Simulation summary

Task: estimate the r²SCAN-D4//PBE0-D3(BJ) result for the gas-phase reaction Sn(CF3)Cl3 → Sn(CF3)Cl2 + Cl.
Answer: bond dissociation enthalpy at 298 K 345.1 kJ/mol

Task: estimate the HSE06 on r²SCAN+rVV10 geometries result for layered hexagonal (held flat) AlN with Sc on 33.3% of the cation sites (clamped to the wurtzite phase's (0001) plane at +3% biaxial strain, one quasi-random Al32Sc16N48 cell) (remark: this method missed its lab check).
Answer: computed band gap (counting any defect levels) 2.59 eV

Q: What does a collision-limit estimate on PBE0-D3(BJ) give for the gas-phase reaction FeCpCl(CO)2 → FeCp(CO)2 + Cl (remark: not checked against measurements)?
A: The log10 of an upper bound on the high-pressure rate constant in s⁻¹ (200 °C) is -13.6, the log10 of an upper bound on the high-pressure rate constant in s⁻¹ (300 °C) is -8.2 and the log10 of an upper bound on the high-pressure rate constant in s⁻¹ (400 °C) is -4.4.

Q: What does scalar-relativistic Hartree-Fock give for a neutral Cr atom interacting with a neutral Xe atom in vacuum (lowest-energy electronic solution found, vs. two non-interacting atoms) (remark: not checked against measurements)?
A: The interaction energy (2.2 Å apart) is 2.883 eV, the interaction energy (2.4 Å apart) is 1.594 eV, the interaction energy (2.6 Å apart) is 0.943 eV, the interaction energy (2.8 Å apart) is 0.597 eV, the interaction energy (3 Å apart) is 0.399 eV and the interaction energy (3.25 Å apart) is 0.252 eV.

Q: What does harmonic transition-state theory on RPBE//rev-vdW-DF2 give for the reaction MoO2Cl2* + B* → MoO2Cl* + BCl* on Mo(110)?
A: The log10 of the forward rate constant in s⁻¹ (200 °C, per site at unit coverages) is 2.9, the log10 of the forward rate constant in s⁻¹ (300 °C, per site at unit coverages) is 4.6, the log10 of the forward rate constant in s⁻¹ (400 °C, per site at unit coverages) is 5.9 and the log10 of the backward rate constant in s⁻¹ (300 °C, per site at unit coverages) is 3.3.

Task: estimate the ωB97M-V without VV10//ωB97X-D3(BJ) result for gaseous SnMe3(iPr) (name: isopropyltrimethyltin) (remark: not checked against measurements).
Answer: mean static electronic polarizability 17.4 Å³

Task: estimate the r²SCAN+rVV10 result for the reaction O-H* + GaEt3 → O-GaEt2* + C2H6 (first ligand exchange) on hydroxylated m-HfO2(-111) (2.3 terminal OH nm⁻², 2.3 bridging OH nm⁻²) (in-plane supercell area 1.31 nm²) (remark: not checked against measurements; other bonds change too).
Answer: reaction energy (from the separated reactants to the separated products) -2.44 eV and reaction energy (from the separated reactants to the adsorbed products, before desorption) -1.74 eV

Q: What does ωB97M-V/SMD//B3LYP-D4 give for the third transition state in the aqueous cleavage of the Si-Si bond of Si(SiH3)F2-SiH3 (a cluster model of silicon) by water (helped by HF) (3 further explicit waters, etchant at 1 mol/L, associative path; at this point: 4 H transfers)?
A: The intrinsic atomic orbital charge on the central Si is 1.60 e and the intrinsic atomic orbital charge on the leaving Si is -0.08 e.